HSE06-D3(BJ)//r2SCAN+rVV10 gives the reaction O-H* + O-GaEt2* → (O)2GaEt* + C2H6 (later ligand exchange; following O-H* + GaEt3 → O-GaEt2* + C2H6; the grafted Ga is bonded to one O and one OH of the surface) on hydroxylated bixbyite In<sub>2</sub>O<sub>3</sub>(111) with 3.4 bridging OH/nm² (A = 1.78 nm² per surface cell) (remark: not checked against measurements) an overall reaction energy, products separated of 0.91 eV, a reaction energy to infinitely separated products (best site among those sampled) of 0.60 eV, a reaction energy with products still adsorbed of 0.56 eV and a desorption energy of the gas-phase product of 0.35 eV.
r2SCAN+rVV10//rev-vdW-DF2 gives the reaction CH3OH* → CH3* + OH* on Ir(111) precovered with 1.9 (MeCp) per nm² (in-plane cell area 1.61 nm²) (remark: not checked against measurements) a reaction energy at infinite separation of the adsorbed species of -0.43 eV.